DFT results

Task: estimate the PET-OMat-S (machine-learned potential) result for LaCeNi2O6 (R32) (remark: doubtful: the cell and its end members may not have kept one structure).
Answer: LaNiO3–CeNiO3 mixing energy (R-3c endmembers as reference) 6.765 meV atom⁻¹